Calculated properties

[r2SCAN+D3(BJ)] TaSeS (Pm, monoclinic) (remark: doubtful: the cells may differ in a second way, such as a distortion that only some of them made, so their differences needn't come from the stated change): N(E) within ~0.4 eV of E_F = 0.493 states/eV per atom, energy of mixing ΔE_mix (reference states: TaSe2 and TaS2, both in space group R3m) = -2.084 meV per atom
[HISS] VZn7 (Fm-3m), neutral Zn vacancy (next to 12 Zn), 32-atom cell: N(E) within ~0.4 eV of E_F = 0.290 states/eV per atom, spin polarization near the Fermi level = -12.36 %, net magnetic moment of the simulation cell (spin only) = 11.6 μB, highest spin moment of any atom = 2.712 μB
[HSE06 hybrid DFT] SnGe5 (P21/m): N(E) within ~0.4 eV of E_F = 0.032 states/eV per atom
[DFT-LDA] gold tin antimonide Au3Sn2Sb2 (C2/m, monoclinic), substitutional Pd impurity at the Au site (Pd_Au) (7-fold site), 1 of 12 replaced: N(E) within ~0.4 eV of E_F = 0.431 states/eV per atom
[HSE06 hybrid DFT] yttrium bismuth telluride Y2BiTe (R-3m, rhombohedral), neutral Te monovacancy (V_Te), 28-atom simulation cell: N(E) within ~0.4 eV of E_F = 0.374 states/eV per atom
[AM05] Ta-V-Rh-Ni compound Ta5VRhNi (Pmm2, orthorhombic): N(E) within ~0.4 eV of E_F = 0.881 states/eV per atom
[DFT-LDA] titanium tin tantalum sulfide TiSn2TaS8, neutral S monovacancy (V_S) (next to 1 Sn and 2 Ta) in a sheet, 36-atom simulation cell: N(E) within ~0.4 eV of E_F = 0.293 states/eV per atom
[r2SCAN meta-GGA] Ru-Pt-Al compound Ru2PtAl3 (Cmmm, orthorhombic), neutral Ru monovacancy (V_Ru), 24-atom simulation cell: N(E) within ~0.4 eV of E_F = 0.284 states/eV per atom
[vdW-DF3-opt1] Sr3Pt (P6322) (remark: doubtful: the average over energy may be far from the value at the Fermi level itself, and can even change the other way): N(E) within ~0.4 eV of E_F = 0.615 states/eV per atom
[DFT (PBEsol)] Au2Ag5Zn4 (C2/m): N(E) within ~0.4 eV of E_F = 0.231 states/eV per atom
[r2SCAN+SOC] zirconium ruthenium silicide Zr6RuSi2 (P-62m, hexagonal): N(E) within ~0.4 eV of E_F = 0.953 states/eV per atom
[optB86b-vdW] Ru-Co-Cu-Al compound RuCo2CuAl4 (R-3m, rhombohedral), neutral Co monovacancy (V_Co), 32-atom simulation cell: N(E) within ~0.4 eV of E_F = 0.497 states/eV per atom
[vdW-DF2] Sr2PdCu3Sn4 (C222), Zr substituting for Sr, 1 in 6: N(E) within ~0.4 eV of E_F = 0.446 states/eV per atom
[r2SCAN meta-GGA] nickel boride NiB (Cmcm, orthorhombic), substitutional O impurity at the B site (O_B), with 8.33% oxygen: N(E) within ~0.4 eV of E_F = 0.358 states/eV per atom
[OFR2] D03 Fe3Ge, substitutional Co impurity at the Ge site (Co_Ge), 1 of 8 replaced: N(E) within ~0.4 eV of E_F = 0.845 states/eV per atom, spin polarization near the Fermi level = -34.84 %, net magnetic moment of the simulation cell (spin only) = 54.05 μB, highest spin moment of any atom = 2.561 μB
[HSE06 hybrid DFT] Mo-Al compound MoAl5 (R-3c, rhombohedral): N(E) within ~0.4 eV of E_F = 0.228 states/eV per atom